Simulation summary

- the reaction CCCC* → 2 C2* on Si-terminated tetragonal MoSi2(112): harmonic transition-state theory on RPBE//rev-vdW-DF2 (remark: the saddle has no imaginary mode on a rigid slab; the surface itself rearranges; the barrier may be too low, as DFT didn't follow the whole path) log10 of the forward rate constant in s⁻¹ (200 °C) -4.8, log10 of the forward rate constant in s⁻¹ (300 °C) -1.5, log10 of the forward rate constant in s⁻¹ (400 °C) 0.9, log10 of the backward rate constant in s⁻¹ (300 °C, per site at unit coverages) 4.6